[HSE06] C12H12Br12 [P-1] (remark: doubtful): direction-averaged hole mass mh (harmonic mean) = 2.851 m_e
[HSE06] MgHg3S4 [R3m]: calculated band-gap energy = 0.94 eV
[r²SCAN] SbGa3Se4Te2 [Cm], uniaxially strained by +1.6% along [100], zero transverse strain (remark: doubtful): direction-averaged hole mass mh (harmonic mean) = 0.862 m_e
[PBEsol] Y2SeH4 [R-3m], same cell size and shape as La2SeH4: calculated lowest direct bandgap = 1.270 eV